Calculated properties

| formula | symmetry | system | lab value | functional | remark | heat of formation [eV/atom] |
|---|---|---|---|---|---|---|
| Pt₇Rh₃ | P3m1, #156 | - | - | DFT (PBE) | doubtful: it includes the strain energy of another functional's geometry | 0.1 |
| Ca₂O₆SnTi | P4/mmm, #123 | - | - | LAK | doubtful: it includes the strain energy of another functional's geometry | -2.9 |
| Al₂InN₃ | Cm, #8 | - | - | DFT (PBE) | doubtful: it includes the strain energy of another functional's geometry | -0.8 |
| AlCTaTi | P3̄m1, #164 | P-3m1 order with 17% unlike pairs | - | DFT (PBE) | - | -0.7 |
| ZnHgAsBr | R3m | - | - | PET-OMAD-S (machine-learned potential) | - | -0.3 |
| Si₂TaZr | Pmmm, #47 | - | - | DFT (r2SCAN) | - | -0.3 |
| Hg₄SeSnTe₄ | R3m, #160 | - | - | DFT (r2SCAN) | doubtful: it includes the strain energy of another functional's geometry | -0.1 |
| MgO₄PtTi | Imma, #74 | - | - | DFT (PBEsol) | - | -2.0 |
| corundum-type indium(III) oxide | R3̄c, #167 | - | formation enthalpy = -925.92 kJ/mol (α, 298 K) | r2SCAN+rVV10 | doubtful: it includes the strain energy of another functional's geometry | -1.9 |
| Cu₃Pd₃Sn₂ | R3̄m, #166 | - | - | optB88-vdW | doubtful: it includes the strain energy of another functional's geometry | -0.1 |
| rock-salt quicklime | Fm3̄m, #225 | - | formation enthalpy = -634.9 kJ/mol, or -3.29 eV/atom (cubic, 298 K) | DFT (r2SCAN) | - | -3.2 |
| ordered In₀.₅Ga₀.₅As | P3m1, #156 | - | - | PBEsol+SOC | - | -0.2 |